Simulation summary

ScTaS2Te2 (P3m1); MS2; density of states within about 0.2 eV of the Fermi level 0.654 states/eV per atom
NbMoN2 (P-3m1), -1.5% uniaxial strain along [0001]; DFT-LDA; density of states within about 0.2 eV of the Fermi level 0.393 states/eV per atom; mean Fermi velocity 6.033 10⁵ m/s
PdNi3 (Cmmm), -2.4% biaxial strain in the (100) plane; GGA-PBEsol; density of states within about 0.2 eV of the Fermi level 1.603 states/eV per atom; spin polarisation near the Fermi level -76.84 %; largest spin moment on one atom 0.714 μB; energy relative to the unstrained cell 16.66 meV/atom; mean in-plane stress, positive in tension -9.520 GPa
CoNiAs2 (P-3m1), -2.4% uniaxial strain along [11-20], other dimensions held; GGA-PBE; density of states within about 0.2 eV of the Fermi level 0.652 states/eV per atom; mean Fermi velocity 4.411 10⁵ m/s; energy relative to the unstrained cell 5.351 meV/atom; uniaxial stress, positive in tension -5.283 GPa
HfTa2ZrSi4 (Pmm2), +2% biaxial strain in the (001) plane, other dimensions held; r²SCAN; density of states within about 0.2 eV of the Fermi level 0.398 states/eV per atom; mean in-plane stress, positive in tension 6.775 GPa
Co4GeSi (P-6m2), at 6 GPa; GGA-PBE; density of states within about 0.2 eV of the Fermi level 0.907 states/eV per atom
PtAs2 (P-3m1); PBE+D3(BJ); density of states within about 0.2 eV of the Fermi level 0.412 states/eV per atom; mean Fermi velocity 10.44 10⁵ m/s
HfWSe5 (I4mm), at 2 GPa; GGA-PBE; density of states within about 0.2 eV of the Fermi level 0.557 states/eV per atom